DFT results

compound	symmetry	system	functional	remark	193 nm transmittance as a wire-grid polarizer [%]	film n at 193 nm	k (film, λ = 193 nm)
tetragonal BaLa<sub>2</sub>Se<sub>2</sub>F<sub>4</sub>	I4/mmm, tetragonal	gap: HSE06, wavelength: 193, period: 100, width: 30, height: 150	an index that was given by hand	with an index that was given by hand	28	2.21	1.17